## N-Nb2O5, ε_biax = -1% in the (001) plane
CHGNet 0.3.0 (machine-learned potential) results
energy relative to the unstrained cell: 2.906 meV/atom
mean in-plane stress, positive in tension: -3.191 GPa

## CdSn4Se5 (I4/m), +1.5% biaxial strain in the (001) plane
PBEsol results
energy relative to the unstrained cell: 4.686 meV/atom
mean in-plane stress, positive in tension: 2.036 GPa

## NiPt3Si8 (Pm-3m), biaxially strained by +2.4% in the (110) plane, cell otherwise fixed
AM05 results
remark: doubtful
energy relative to the unstrained cell: 17.15 meV/atom

## NiWSe4 (P2/c), +1.5% strain applied along the [100] axis
SevenNet-l3i5 (machine-learned potential) results
energy relative to the unstrained cell: 0.764 meV/atom
uniaxial stress, positive in tension: 0.848 GPa

## YSc2Al2N5 (C2/m), +0.5% biaxial strain in the (001) plane
PET-OMat-S (machine-learned potential) results
energy relative to the unstrained cell: 0.739 meV/atom
mean in-plane stress, positive in tension: 2.140 GPa

## MgPb3Sn2S6 (P3m1), biaxially strained by -1.5% in the (0001) plane, cell otherwise fixed
SG4 results
energy relative to the unstrained cell: 4.528 meV/atom
mean in-plane stress, positive in tension: -2.047 GPa

## RuNiAl2 (P4/mmm), ε_biax = +2% in the (100) plane
PET-OMat-S (machine-learned potential) results
energy relative to the unstrained cell: 10.71 meV/atom
mean in-plane stress, positive in tension: 6.443 GPa

## In2BSbAs2 (Imm2), +1% strain applied along the [100] axis
PET-MAD-S 1.6 (machine-learned potential) results
energy relative to the unstrained cell: 0.261 meV/atom
uniaxial stress, positive in tension: 0.431 GPa

## USi3 (Pm-3m), +1.5% biaxial strain in the (001) plane
PET-OMat-S (machine-learned potential) results
energy relative to the unstrained cell: 4.765 meV/atom
mean in-plane stress, positive in tension: 3.057 GPa

## Ti5C2N3 (Immm), ε_biax = -3% in the (001) plane
SevenNet-0 (machine-learned potential) results
energy relative to the unstrained cell: 30.41 meV/atom
mean in-plane stress, positive in tension: -17.01 GPa

## Ti2V4Pd3 (Fmm2), applied [010]–[001] shear of +4.5%
SevenNet-l3i5 (machine-learned potential) results
energy relative to the unstrained cell: 5.442 meV/atom
shear stress: 2.622 GPa

## TiPtS2Se2 (P-3m1), ε_biax = -1.5% in the (11-20) plane
rVV10 results
energy relative to the unstrained cell: 2.752 meV/atom
mean in-plane stress, positive in tension: -1.435 GPa

## CuAlSiTe4 (I-4), -2% biaxial strain in the (001) plane
PET-OMAD-S (machine-learned potential) results
energy relative to the unstrained cell: 2.868 meV/atom
mean in-plane stress, positive in tension: -0.820 GPa

## ordered Cu2Zn0.5Hg0.5GeSSe3 (Cm), ε_biax = +1.5% in the (001) plane
SevenNet-l3i5+D3(BJ) (machine-learned potential) results
energy relative to the unstrained cell: 2.818 meV/atom
mean in-plane stress, positive in tension: 1.392 GPa

## W2TiMoS8 (P3m1), ε_biax = -0.8% in the (0001) plane
r²SCAN+rVV10 results
energy relative to the unstrained cell: 2.238 meV/atom
mean in-plane stress, positive in tension: -2.301 GPa

## ordered Si1.5Ge0.5C (Cm), ε_biax = -1.5% in the (001) plane
SevenNet-l3i5 (machine-learned potential) results
energy relative to the unstrained cell: 2.976 meV/atom
mean in-plane stress, positive in tension: -2.346 GPa

## B20 CrSi, ε_biax = +3% in the (110) plane
r2SCAN results
remark: doubtful
energy relative to the unstrained cell: 28.18 meV/atom

## Zr2ScFe2Cu (I4mm), ε_biax = +1.2% in the (110) plane
PET-OMAD-S (machine-learned potential) results
energy relative to the unstrained cell: 3.111 meV/atom
mean in-plane stress, positive in tension: 2.644 GPa

## MgCdHg2Se4 (I-42m), +1% biaxial strain in the (110) plane
SevenNet-0 (machine-learned potential) results
energy relative to the unstrained cell: 1.158 meV/atom
mean in-plane stress, positive in tension: 0.626 GPa

## SrPbSn2O6 (I-42m), ε_biax = -1.5% in the (100) plane
PET-MAD-S 1.6 (machine-learned potential) results
energy relative to the unstrained cell: 5.978 meV/atom
mean in-plane stress, positive in tension: -4.856 GPa

## ordered Cs1.5Rb1.5Bi (P3m1), ε_biax = -1.6% in the (0001) plane
PET-OMAD-S (machine-learned potential) results
energy relative to the unstrained cell: 2.022 meV/atom
mean in-plane stress, positive in tension: -0.393 GPa

## rock-salt YSe (Fm-3m), -1.6% uniaxial strain along [001]
SevenNet-l3i5 (machine-learned potential) results
energy relative to the unstrained cell: 3.461 meV/atom
uniaxial stress, positive in tension: -2.950 GPa

## Rh3Pt4 (Immm), +1.2% uniaxial strain along [001]
PET-MAD-S 1.6 (machine-learned potential) results
energy relative to the unstrained cell: 1.241 meV/atom
uniaxial stress, positive in tension: 2.245 GPa

## wurtzite InSb, applied [11-20]–[0001] shear of +1.12%
BLYP results
energy relative to the unstrained cell: 0.222 meV/atom
shear stress: 0.158 GPa